1. Al(acac) adsorbed on Co(0001), acac: acetylacetonate: r2SCAN+rVV10//rev-vdW-DF2 (remark: the same calculation in rev-vdW-DF2 missed its lab check) formation energy taking Al(s), CH4(g), H2O(g) and H2(g) as the reference states 2.97 eV
2. one N atom replacing one O atom in amorphous In-Ga-Zn oxide (In:Ga:Zn atomic ratio 2:3:1), O position, pre-defect bond distances (Å): 1.91 (Ga), 1.95 (Zn), 1.98 (Zn), 2.20 (In), EC − EF = 0, ref. ½N2 and ½O2: HSE (remark: a learned potential made the glass; not checked against measurements, and a related check on crystals missed; a single hole may be bound too weakly; one site in one model) ΔEf (charge 0) 4.77 eV